PBEsol+DMFT gives Fe6ZnGe (space group P4/mmm) (-1.6% biaxial strain in the (001) plane) a calculated bandgap energy of 0.00 eV. HISS predicts that MnFePt2Ni8 (space group C2/m) has a calculated bandgap energy of 0.00 eV. HSE06 predicts that In5GaAl2O12 (space group P1) has a calculated bandgap energy of 3.47 eV. WC predicts that Hf2GeN (space group P6_3/mmc) (-1.2% biaxial strain in the (0001) plane) has a calculated bandgap energy of 0.00 eV.